First-principles data

Compound & Symmetry & System & Functional & Remark & Result \\
\hline
Ni$_{2}$Ga$_{3}$ & P-3m1, no. 164 & - & LAK & not checked against measurements & a-axis ρ₀λ figure of merit in the constant-mean-free-path approximation 12.2 ×10⁻¹⁶ Ω m²; product of bulk resistivity and electron mean free path for current along c, with constant mean free path 20.0 ×10⁻¹⁶ Ω m²; ρλ averaged over directions at constant λ 14.0 ×10⁻¹⁶ Ω m² \\
(101) surface of α-cristobalite SiO$_{2}$ with 4.9 F/nm² & - & etch step (*O)3SiF + F(g) → (*O)2SiF2 + *O• (F• breaking the Si-O back bond, from the Si side), A = 1.63 nm² per surface cell & r2SCAN+rVV10 & not checked against measurements & reactant adsorption energy before reaction (negative means binding) -0.39 eV; reaction energy from the separated reactants to the product -1.02 eV \\
fluorinated (-111) face of monoclinic-phase HfO$_{2}$ carrying 18.3 fluorine atoms per square nanometer & - & Si atom (bonded to N and 3 C) of intact adsorbed SiMe3(NMe2), θ = 0.76 nm⁻² & PBEsol ΔSCF on r2SCAN+rVV10 geometries & its lab check passed, but had no case like this; the surface is metastable, as it has a lower form; a bond of the surface opens & binding energy E$_{b}$ of the silicon 2p3/2 level with respect to the vacuum level of the surface without adsorbates (calibrated to one measured line) 107.99 eV \\
bare Si0.5Ge0.5(100), with buckled dimers (p(2×2)) versus amorphous SiO2 with 4.1 OH per nm² & - & initial uptake of SiH3Cl with no inhibitor, precursor at 10 Pa & transition-state theory on optB88-vdW//r2SCAN+rVV10 (no better than guessing on published processes) & r2SCAN+rVV10 missed its lab check on sticking probabilities; first steps on ideal surfaces, not a film's selectivity; one patch of a glass that a learned potential made; the limits are for a further step that takes 1 s or no time; the slab has a lower form; this approach missed its lab check on selectivity; uptake on bare SiGe may be too low & lower-bound Δlog₁₀(uptake rate) at 400 °C (bare SiGe minus SiO$_{2}$) 4.1; lower-bound Δlog₁₀(uptake rate) at 500 °C (bare SiGe minus SiO$_{2}$) 2.1; lower-bound Δlog₁₀(uptake rate) at 600 °C (bare SiGe minus SiO$_{2}$) 0.5; upper limit of log10 uptake-rate selectivity for bare SiGe over SiO$_{2}$ at 400 °C 7.8; upper limit of log10 uptake-rate selectivity for bare SiGe over SiO$_{2}$ at 500 °C 7.2; upper limit of log10 uptake-rate selectivity for bare SiGe over SiO$_{2}$ at 600 °C 6.8 \\
bare Cu(111) slab & - & reaction RuO4 → RuO4* (between the inhibitors) at a full inhibitor layer of butylphosphonic acid (bound by BuPO3H2 → PC4H10O3* + ½ H2; 5.4 per nm²), less one molecule per cell,, slab cell with a surface area of 1.48 nm² & r2SCAN+rVV10 & not checked against measurements; the adsorbed precursor is ionized, so this holds only at about one per cell; the inhibitors move aside, over an unknown barrier; the reference layer relaxed to a lower form; the top may be a constrained point on the way into the layer & surface reaction barrier starting from the adsorbed state 0.48 eV \\
gas-phase reaction CH3C(O)OH + Si(OCH3)(OSiH3)3 → Si(OH)(OSiH3)3 + CH3OC(CH3)O & - & second reactant: a molecular model of a methoxy group; surface modeled: silica & transition-state theory with Eckart tunneling on ωB97M-V//ωB97X-D3(BJ) & not checked against measurements & log10 of the per-collision reaction probability at 100 °C in the high-pressure limit -41.4; log10 of the per-collision reaction probability at 200 °C in the high-pressure limit -34.1; log10 of the per-collision reaction probability at 300 °C in the high-pressure limit -29.4; log10 of the per-collision reaction probability at 400 °C in the high-pressure limit -26.0 \\
gas-phase dissociative ionization e⁻ + Hf(NMe2)2(NEtMe) → Hf(NMe2)(NEtMe) + NMe2⁺ + 2 e⁻ & - & - & B2GP-PLYP-D3(BJ)//ωB97X-D3(BJ) & not checked against measurements; a ground state's spin is unsure; the ion is taken intact, though it has a lower isomer & thermodynamic energy threshold E$_{thr}$ at 0 K 12.67 eV \\
bare Mo(110) & - & MoOF4 adsorbed on a full inhibitor layer of acetylacetone (enol) (bound by Hacac → C5H7O2* + ½ H2; 3.3 per nm²), 1.54 nm² cell & transition-state theory on rev-vdW-DF2//r2SCAN+rVV10 & not checked against measurements; each molecule is taken to wait as the bound ion; the adsorbed precursor is ionized, so this holds only at about one per cell; with estimated vibrations & molecular desorption activation energy from the local Arrhenius slope at 400 °C 0.95 eV; log10[k$_{des}$,mol (s⁻¹)] at 250 °C 6.7; log10[k$_{des}$,mol (s⁻¹)] at 400 °C 8.8; log10[k$_{des}$,mol (s⁻¹)] at 550 °C 10.1 \\